compound  space group  method  remark  mixing energy relative to Ba2NiF6 and Sr2NiF6 in the P-3m1 structure [meV/atom]
BaSrNiF6  P3m1  r2SCAN  doubtful: the cell and its end members may not have kept one structure  14.84